With r²SCAN+rVV10, we obtain for ZnBa$_{2}$S$_{3}$ in Pnma a centroid of the Ba-projected phonon DOS of 91 cm⁻¹, a centroid of the Zn-projected phonon DOS of 144 cm⁻¹ and a centroid of the S-projected phonon DOS of 211 cm⁻¹. Calculations on PtBaSbO$_{6}$ in P312 with DFT-r2SCAN yield a centroid of the Ba-projected phonon DOS of 88 cm⁻¹, a centroid of the Pt-projected phonon DOS of 191 cm⁻¹, a centroid of the Sb-projected phonon DOS of 213 cm⁻¹ and a centroid of the O-projected phonon DOS of 435 cm⁻¹.